[r²SCAN+rVV10 with HSE06 band edges] Cmc21 Ag2GeS3(110) on F-43m SiC(110): E_v(Ag2GeS3) - E_v(SiC) = 0.70 eV, E_c(Ag2GeS3) - E_c(SiC) = 0.10 eV
[a dielectric-dependent hybrid + spin-orbit coupling] LaAlxSc1−xO3 (x = 0.25)–BaHfxTi1−xO3 (x = 0.25) heterointerface, coherently strained to (001)-oriented LaAl0.25Sc0.75O3: E_v(LaAl0.25Sc0.75O3) - E_v(BaHf0.25Ti0.75O3) = -0.045 eV, calculated band gap E_g of LaAl0.25Sc0.75O3 = 6.285 eV, calculated band gap E_g of BaHf0.25Ti0.75O3 = 3.465 eV
[r²SCAN with HSE06 band edges] crystalline Zr3NbN4/a-HfO2, interfacial oxygen 7 nm⁻² (remark: a learned potential made the glass; doubtful): φ_Bp = 3.273 eV
[r²SCAN+rVV10] cubic GaP(110)/triclinic Mg2V2O7(001): work of interfacial separation = 0.63 J/m², shortest interatomic distance across the interface = 2.02 Å, interface dipole barrier = 1.00 eV